Simulation summary

- cubic Ga$_{3}$NiEu [Pm-3m, No. 221]: PBE+U largest spin moment on one atom 6.690 μB
- low cristobalite (silicon(IV) oxide): PBE (remark: doubtful: it includes the strain energy of another functional's geometry) energy relative to the I4/mmm structure -39.11 meV/atom
- trigonal Co$_{2}$OTe [P3m1, No. 156]: PBEsol lattice constant a 3.419 Å, lattice constant c 5.797 Å, density 7.399 g/cm³, mean distance to the nearest neighbour 2.007 Å, shortest distance from O to its first shell of neighbours 1.826 Å, longest distance from O to its first shell of neighbours 1.974 Å
- orthorhombic magnesium germanium nitride [Pna2$_{1}$, No. 33]: PBE+D3 electron effective mass 0.24 m_e
- ZnHfO3 [R3c], -1% biaxial strain in the (11-20) plane: SevenNet-l3i5 (machine-learned potential) energy relative to the unstrained cell 1.894 meV/atom, mean in-plane stress, positive in tension -2.580 GPa
- Pb2HfTiO6 [Fm-3m]: PBE+U volume 13 Å³/atom
- HfV3O8 [P2/m]: SCAN magnetic moment 0.2 μB/atom
- Bi$_{2}$Te$_{2}$Se, two-dimensional structure, isotropic in-plane strain of +1.5%: PET-MAD-S 1.6 (machine-learned potential) energy relative to the unstrained cell 2.839 meV/atom, mean in-plane stress, positive in tension 0.905 N/m